r2SCAN+U gives Ac2NpO5 (C2/c) an average Bader charge of Ac of 2.25 e, an average Bader charge of Np of 2.47 e and an average Bader charge of O of -1.39 e. DFT-r2SCAN gives TiRuGa (I4mm) an average Bader charge of Ti of 1.33 e, an average Bader charge of Ru of -1.10 e and an average Bader charge of Ga of -0.22 e. r2SCAN+rVV10 predicts that Cd2TeS (P3m1) has an average Bader charge of Cd of 0.77 e, an average Bader charge of Te of -0.62 e and an average Bader charge of S of -0.93 e. r2SCAN+U predicts that Sr16V12O39 (P1) has an average Bader charge of Sr of 1.61 e, an average Bader charge of V of 2.14 e and an average Bader charge of O of -1.32 e. DFT-r2SCAN predicts that CePrN2 (R-3m) has an average Bader charge of Ce of 1.84 e, an average Bader charge of Pr of 1.73 e and an average Bader charge of N of -1.79 e. DFT-r2SCAN predicts that Ga3O3N (P-6) has an average Bader charge of Ga of 1.88 e, an average Bader charge of O of -1.33 e and an average Bader charge of N of -1.65 e. DFT-r2SCAN predicts that CrPd3Au2 (Cmmm) has an average Bader charge of Cr of 1.06 e, an average Bader charge of Pd of -0.15 e and an average Bader charge of Au of -0.30 e. r2SCAN+U gives Ca4Mn3O10 (Pbca) an average Bader charge of Ca of 1.59 e, an average Bader charge of Mn of 2.01 e and an average Bader charge of O of -1.24 e. DFT-r2SCAN gives YPt2Al5 (Immm) an average Bader charge of Y of 1.79 e, an average Bader charge of Pt of -4.37 e and an average Bader charge of Al of 1.39 e. DFT-r2SCAN predicts that KFeVS3 (P21/m) has an average Bader charge of K of 0.83 e, an average Bader charge of Fe of 0.91 e, an average Bader charge of V of 1.48 e and an average Bader charge of S of -1.07 e. DFT-r2SCAN predicts that Sc2Ru3Si4 (C2/c) has an average Bader charge of Sc of 1.58 e, an average Bader charge of Ru of -1.10 e and an average Bader charge of Si of 0.03 e. DFT-r2SCAN predicts that VNi4Pt4 (I4/mmm) has an average Bader charge of V of 1.36 e, an average Bader charge of Ni of 0.18 e and an average Bader charge of Pt of -0.52 e. DFT-r2SCAN predicts that PdZn15 (P-6m2) has an average Bader charge of Pd of -0.67 e and an average Bader charge of Zn of 0.04 e. DFT-r2SCAN gives monoclinic Co4Al13 (C2/m) an average Bader charge of Co of -4.59 e and an average Bader charge of Al of 1.41 e. DFT-r2SCAN predicts that Mg2IrSi2 (C2/m) has an average Bader charge of Mg of 1.61 e, an average Bader charge of Ir of -2.52 e and an average Bader charge of Si of -0.35 e. DFT-r2SCAN predicts that benitoite-type BaZrSi3O9 has an average Bader charge of Ba of 1.71 e, an average Bader charge of Zr of 2.78 e, an average Bader charge of Si of 3.33 e and an average Bader charge of O of -1.61 e. DFT-r2SCAN gives Be(OH)2 (P212121) an average Bader charge of Be of 1.76 e, an average Bader charge of O of -1.49 e and an average Bader charge of H of 0.61 e. r2SCAN+rVV10 predicts that K3Bi3PuS8 (R-3m) has an average Bader charge of K of 0.82 e, an average Bader charge of Bi of 1.39 e, an average Bader charge of Pu of 1.94 e and an average Bader charge of S of -1.07 e. DFT-r2SCAN predicts that Co5Al4Si (P4/mmm) has an average Bader charge of Co of -1.72 e, an average Bader charge of Al of 2.06 e and an average Bader charge of Si of 0.38 e. DFT-r2SCAN predicts that Pd7SnSe2 (I4/mmm) has an average Bader charge of Pd of -0.07 e, an average Bader charge of Sn of 0.87 e and an average Bader charge of Se of -0.20 e. DFT-r2SCAN gives SrSi(BO3)2 (R-3) an average Bader charge of Sr of 1.69 e, an average Bader charge of Si of 3.36 e, an average Bader charge of B of 2.42 e and an average Bader charge of O of -1.65 e. DFT-r2SCAN predicts that Li2BeCl4 (Pnma) has an average Bader charge of Li of 0.92 e, an average Bader charge of Be of 1.72 e and an average Bader charge of Cl of -0.89 e. DFT-r2SCAN predicts that CaY2Zn6 (P6/mmm) has an average Bader charge of Ca of 1.36 e, an average Bader charge of Y of 1.63 e and an average Bader charge of Zn of -0.77 e. DFT-r2SCAN predicts that Ca3Ir7B2 (R-3m) has an average Bader charge of Ca of 1.39 e, an average Bader charge of Ir of -0.64 e and an average Bader charge of B of 0.15 e. DFT-r2SCAN gives La6Al2Sn (Immm) an average Bader charge of La of 0.82 e, an average Bader charge of Al of -1.44 e and an average Bader charge of Sn of -2.02 e. DFT-r2SCAN predicts that La5Pd6In11 (Cmmm) has an average Bader charge of La of 1.46 e, an average Bader charge of Pd of -1.00 e and an average Bader charge of In of -0.12 e. DFT-r2SCAN predicts that MgSiO3 (Pbcn) has an average Bader charge of Mg of 1.77 e, an average Bader charge of Si of 3.33 e and an average Bader charge of O of -1.70 e. DFT-r2SCAN gives FeAl5 (Pmma) an average Bader charge of Fe of -3.99 e and an average Bader charge of Al of 0.80 e. DFT-r2SCAN gives La3Zn4In7 (C2/m) an average Bader charge of La of 1.38 e, an average Bader charge of Zn of -0.40 e and an average Bader charge of In of -0.36 e. DFT-r2SCAN predicts that La3CuGe2 (Pnma) has an average Bader charge of La of 1.27 e, an average Bader charge of Cu of -0.59 e and an average Bader charge of Ge of -1.61 e. r2SCAN+rVV10 gives Rb3BiBr6 (Pnma) an average Bader charge of Rb of 0.86 e, an average Bader charge of Bi of 1.52 e and an average Bader charge of Br of -0.68 e. DFT-r2SCAN predicts that BaLa3In4 (Pmma) has an average Bader charge of Ba of 1.05 e, an average Bader charge of La of 1.17 e and an average Bader charge of In of -1.14 e.